Simulation summary

## amorphous ZrF4, reaction Zr(acac)2* + F* + Sn(acac)2(g) → Zr(acac)3* + SnF(acac)(g) at a top Zr atom (originally bonded to 6 F), 1.39 nm² cell
rev-vdW-DF2//r2SCAN+rVV10 results
remark: not checked against measurements; a state may be metastable; crowded by its periodic images; one site of one small amorphous model
ΔE_uptake of the ligand: 0.54 eV

## ZnF2(110), reaction Zn(OiPr)* + F* + iPrOH(g) → Zn(OiPr)2* + HF(g) at a top Zn atom (originally bonded to 5 F), 1.65 nm² cell
RPBE//r2SCAN+rVV10 results
remark: not checked against measurements; a state may be metastable
ΔE_uptake of the ligand: 1.28 eV

## (011̄2) surface of α-AlF₃ at its hexacoordinate site, reaction Al* + F* + Hacac(g) → Al(acac)* + HF(g) at a top Al atom (originally bonded to 6 F), 1.92 nm² surface cell
rev-vdW-DF2//r2SCAN+rVV10 results
remark: not checked against measurements
ΔE_uptake of the ligand: -1.05 eV

## (100) surface of β-ZrF₄, reaction Zr(CF3COO)* + F* + CF3COOH(g) → Zr(CF3COO)2* + HF(g) at a top Zr atom (originally bonded to 6 F), 1.54 nm² surface cell
rev-vdW-DF2//r2SCAN+rVV10 results
remark: not checked against measurements
ΔE_uptake of the ligand: 0.10 eV

## Al₂O₃(0001) (α phase, bare surface), reaction AlCl3(THF)* + THF(g) → AlCl3(THF)2* at a top Al atom (originally bonded to 3 O), 1.37 nm² surface cell
ωB97M-V//r2SCAN+rVV10 results
remark: not checked against measurements; a state may be metastable; crowded by its periodic images
ΔE_uptake of the ligand: -1.04 eV